DFT results

r2SCAN run on GaMgTaZn in I-4m2, no. 119 finished: formation energy = 0.1 eV atom⁻¹
SOGGA run on MgSi2W2 in P4/mbm, no. 127 finished: formation energy = -0.2 eV atom⁻¹
HSE06 run on Cs4Na4PoTe3 in I4mm, no. 107 finished: formation energy = -1.1 eV atom⁻¹
BLYP run on Cl5GaK2 in I4mm, no. 107 finished: formation energy = -1.6 eV atom⁻¹
LDA run on Co3Ni5 in P2/m, no. 10 (remark: doubtful: it includes the strain energy of another functional's geometry) finished: formation energy = 0.0 eV atom⁻¹
AM05 run on Ni7Pt in Fm-3m, no. 225 finished: formation energy = 0.0 eV atom⁻¹
HSE06 run on Ag2AuF6Ga in C2/m, no. 12 finished: formation energy = -1.7 eV atom⁻¹
r2SCAN run on Bi3GaP4 in Pm, no. 6 finished: formation energy = 0.1 eV atom⁻¹
PET-OMat-S (machine-learned potential) run on NaRbS2Zn in P3m1, no. 156 finished: formation energy = -0.9 eV atom⁻¹
HSE06 run on Ru7Pd in Im-3m finished: formation energy = 0.7 eV atom⁻¹
BEEF-vdW run on SSe3SnZr in P3m1, no. 156 finished: formation energy = -0.9 eV atom⁻¹
PET-MAD-S 1.6+D3(BJ) (machine-learned potential) run on Cd4SeSPo2 in I-4 finished: formation energy = -0.5 eV atom⁻¹
PET-MAD-S 1.6 (machine-learned potential) run on CuGeIn2Sr in I4mm, no. 107 finished: formation energy = -0.4 eV atom⁻¹
r2SCAN+rVV10 run on LiRbS in P42/mmc, no. 131 (remark: doubtful: it includes the strain energy of another functional's geometry) finished: formation energy = -1.0 eV atom⁻¹
PBEsol run on SbScO3 in R3m finished: formation energy = -2.4 eV atom⁻¹
r2SCAN run on Mg3S2Se2Te2Zn3 in P1, no. 1 finished: formation energy = -1.1 eV atom⁻¹
HSE06 run on CsRbKAt3 in C2/m finished: formation energy = -1.8 eV atom⁻¹
WC run on Pb5Si3 in Cm finished: formation energy = 0.4 eV atom⁻¹
PET-OMAD-S (machine-learned potential) run on CSi5 in Cmc21, no. 36 finished: formation energy = 0.3 eV atom⁻¹
PET-OMAD-S (machine-learned potential) run on ScZr2Al in P4/mmm finished: formation energy = -0.2 eV atom⁻¹
HSE06 run on B4InN5 in Imm2, no. 44 finished: formation energy = -0.6 eV atom⁻¹
r2SCAN run on Cu3Ru in P-6m2, no. 187 finished: formation energy = 0.2 eV atom⁻¹
HSE06+D3(BJ) run on O2S2Sb4SeTe in Cm, no. 8 finished: formation energy = -0.6 eV atom⁻¹
r2SCAN run on CaSb8Sr3 in Cm, no. 8 finished: formation energy = -0.8 eV atom⁻¹
OFR2 run on MoP2V in Pmm2, no. 25, superlattice, 1/1 stacking (remark: doubtful: it includes the strain energy of another functional's geometry) finished: formation energy = -0.8 eV atom⁻¹
OFR2 run on Al3Ni2Pd in P4/mmm, no. 123 finished: formation energy = -0.7 eV atom⁻¹
r2SCAN run on Br4Cl2Rb2Ti in C2/m, no. 12 finished: formation energy = -1.9 eV atom⁻¹
BEEF-vdW run on La6P2S3Se in C2, no. 5 (remark: doubtful: it includes the strain energy of another functional's geometry) finished: formation energy = -2.0 eV atom⁻¹
PET-MAD-S 1.6 (machine-learned potential) run on AlAs2Ga2P in I-4m2, no. 119 finished: formation energy = -0.5 eV atom⁻¹
HSE06 run on AuCu2Sn in Amm2, no. 38 finished: formation energy = 0.0 eV atom⁻¹
LDA run on Ir2Si in Fm-3m, no. 225 finished: formation energy = -0.5 eV atom⁻¹
SevenNet-l3i5 (machine-learned potential) run on CdMg3Zn4Zr4 in I4mm, no. 107 (remark: doubtful: it relaxed to a cell whose proportions differ from the given one's by over 8%) finished: formation energy = -0.1 eV atom⁻¹